Computed values

formula  space group  method  mean electron effective mass [m_e]
AlInO3  R3c  GGA-PBEsol  0.28